formula, case, method, remark, ⁷¹Ga C_Q [MHz]
amorphous InGaZnO4 (cooled at 270 K/ps), "Ga atom (bonded to 4 O; 3.98 Å from the defect) at an O vacancy (charge +2; the missing O was bonded to 1 In, 1 Ga and 2 Zn; nearest metals In at 2.2 Å, Ga at 2.4 Å, Zn at 2.4 Å, Zn at 2.5 Å and In at 3.6 Å)", LAK on r2SCAN geometries, such values missed their lab check; a learned potential made the glass, 4.8